Formula & Case & Method & Remark & Result \\
\hline
bare NiAl(110) & Co atom (bonded to 3 C and N, and to Al of the surface) of intact adsorbed Co(CO)3(NO), coverage 1.08 per nm² & RPBE ΔSCF on r2SCAN+rVV10 geometries & its lab check passed, but had no case like this; its calibration, in a metal, may not carry over; less sure for a transition metal in a compound & BE(Co 2p3/2) relative to the Fermi edge with single-line experimental calibration 779.69 eV \\
MgF2(110) & reaction Mg* + F* + HCOOH(g) → Mg(HCOO)* + HF(g) at a top Mg atom (originally bonded to 5 F), 1.58 nm² cell & r2SCAN+rVV10 & not checked against measurements & reaction energy of the ligand's uptake -0.38 eV \\